When the reaction Ru(C2H5)Cp(CO)2(g) + 16 H2O(g) → Ru(s) + 9 CO2(g) + 21 H2(g) is calculated with optB88-vdW//rev-vdW-DF2 (remark: this method missed its lab check, putting depositions too far uphill), the reaction energy without zero-point or thermal corrections is 5.90 eV, the Gibbs reaction energy at 200 °C, all gases at 1 bar each is -4.26 eV, the Gibbs reaction energy at 300 °C, all gases at 1 bar each is -5.60 eV and the Gibbs reaction energy at 400 °C, all gases at 1 bar each is -7.01 eV.
When the reaction MoH2Cp2(g) + 20 H2O(g) → Mo(s) + 10 CO2(g) + 26 H2(g) is calculated with RPBE//rev-vdW-DF2 (remark: this method missed its lab check, putting depositions too far uphill), the reaction energy without zero-point or thermal corrections is 7.07 eV, the Gibbs reaction energy at 200 °C, all gases at 1 bar each is -4.90 eV, the Gibbs reaction energy at 300 °C, all gases at 1 bar each is -6.48 eV and the Gibbs reaction energy at 400 °C, all gases at 1 bar each is -8.13 eV.